Simulation summary

DFT (r2SCAN) predicts that KEu(SO4)2 (P-1) has a mean Bader basin volume (K) of 19.8 Å³, a mean Bader basin volume (Eu) of 15.0 Å³, a mean Bader basin volume (S) of 3.4 Å³ and a mean Bader basin volume (O) of 15.4 Å³.

r2SCAN+U+rVV10 predicts that In4CrBr7 (C2/m) has a states at the Fermi level of 0.26 per eV per atom.